[HSE06] NbZr2YO8 in I-4, at the lattice parameters of LaZr2NbO8: calculated band gap = 4.94 eV
[r²SCAN0] GaB2NAs2 in P3m1: calculated band gap = 1.62 eV
[HSE06] Ti2Ba3O7 in Fmm2, P = 7.5 GPa: calculated band gap = 3.42 eV
[r2SCAN] RhNaSe2 in R-3m, at the lattice parameters of NaRhS2: calculated band gap = 0.93 eV
[HSE06] GaRuZn in Pmmm, at the lattice parameters of MgRuGa: calculated band gap = 0.00 eV
[r2SCAN] CsRb2TlCl6 in R3: calculated band gap = 3.05 eV
[HSE06] GaCd2NaS4 in I-42m: calculated band gap = 2.77 eV
[r2SCAN] HfTaWMo in Pmmm: calculated band gap = 0.00 eV
[AK13] zinc blende SiGe, P = 3 GPa: calculated band gap = 1.46 eV; vs observed: Si0.5Ge0.5 (alloy, amorphous): optical gap = 1.45 eV (film, hydrogenated a-Si,Ge:H, about 50 at.% Ge, glow discharge, Tauc plot)
[LDA] Sr4SeS2Te in Pmmm, at the lattice parameters of Ba4SeS2Te: calculated band gap = 2.05 eV
[HSE06] HfO2 in C2/m: calculated band gap = 6.22 eV; vs observed: HfO2 (phase not stated): band gap = 5.8 eV (approximate value)
[HSE06] ZnZr2Sc in I-4m2: calculated band gap = 0.00 eV
[HSE06] Sn2Ca4SeS7 in Pm: calculated band gap = 1.57 eV
[HSE06] SnMg in P-6m2: calculated band gap = 0.00 eV
[PBEsol] WPtRu in P4/nmm: calculated band gap = 0.00 eV
[LDA (VWN)] AgCaSeCl in R-3m: calculated band gap = 1.40 eV
[HSE06] Ga2SrGe2 in P-3m1: calculated band gap = 0.00 eV
[optB86b-vdW] AlGa2AsTe3 in Cm: calculated band gap = 0.00 eV
[r²SCAN50] AlLuMgO4 in Imma, uniaxial strain ∥ [010]: +2%: calculated band gap = 8.31 eV
[HSE06] ZnMgO2 in P4/mmm, uniaxial strain ∥ [110]: -3%: calculated band gap = 3.36 eV; vs observed: Mg0.5Zn0.5O (alloy): band gap = 4.5 eV (film)
[PBEsol+SOC] VFeCoGa in F-43m, +1.6% biaxial strain in the (001) plane, other dimensions held: calculated band gap = 0.00 eV
[SOGGA] Al6PtBa in P4/mmm: calculated band gap = 0.00 eV
[TPSS] L10 PdPt in P4/mmm: calculated band gap = 0.00 eV
[LAK] AgSr2O2I in R-3m, at the lattice parameters of Sr2AgO2Br: calculated band gap = 3.19 eV